Within PBEsol ΔSCF on r2SCAN+rVV10 geometries, a surface Zn atom (bonded to 3 O, and to S of the adsorbate; 1.4 Å below the adsorbate-free surface's top heavy atom) beside intact adsorbed H2S on hydroxyl-covered wurtzite-type ZnO(0001) bearing 5.6 bridge-bonded OH groups per square nanometer (coverage = 0.92/nm2) (remark: its lab check passed, but had no case like this; the slab has an unscreened polarization field; the slab's own field lowers the top's lines by roughly 0.2 eV against the substrate's; its calibration, in a metal, may not carry over; at best metastable, as a reacted form is lower; a bond of the surface opens) is found to have an EB(Zn 2p3/2) (adsorbate-free surface E_vac = 0, calibrated to one experimental line) of 1024.49 eV.